compound  symmetry  system  method  remark  result
Ba6ScPbO2  Fm-3m, cubic  -  N12  doubtful: the average over energy may be far from the value at the Fermi level itself, and can even change the other way  D(E) averaged from about 0.4 eV below to about 0.4 eV above EF 1.149 states/eV per atom
ordered Ti5Ge1.5Si1.5  Amm2, orthorhombic  -  r2SCAN+SOC  -  D(E) averaged from about 0.4 eV below to about 0.4 eV above EF 0.652 states/eV per atom
Ti2HfSnS8  P-1, triclinic  -  rev-vdW-DF2  -  D(E) averaged from about 0.4 eV below to about 0.4 eV above EF 0.185 states/eV per atom; ΔE_mix vs. C2/m TiSnS4 and C2/m TiHfS4 16.26 meV/atom
MgMoSe4  P2/c, monoclinic  -  HSE06  -  D(E) averaged from about 0.4 eV below to about 0.4 eV above EF 0.202 states/eV per atom
Co2PtNi  P4/mmm, tetragonal  Co_Ni^{×}, 32 atoms per supercell  r2SCAN  -  D(E) averaged from about 0.4 eV below to about 0.4 eV above EF 0.824 states/eV per atom; spin polarization near the Fermi level -66.86 %; cell spin magnetic moment 42.11 μB; maximum spin magnetic moment on a single atom 2.094 μB
IrPd7  Fm-3m, cubic  Co_Ir, substitution level 1/4  PBEsol  doubtful  D(E) averaged from about 0.4 eV below to about 0.4 eV above EF 1.637 states/eV per atom
LaZrN2  R-3m, rhombohedral  -  HSE06  -  D(E) averaged from about 0.4 eV below to about 0.4 eV above EF 0.232 states/eV per atom
TiNbAl2  P4/mmm, tetragonal  -  r2SCAN+SOC  -  D(E) averaged from about 0.4 eV below to about 0.4 eV above EF 0.565 states/eV per atom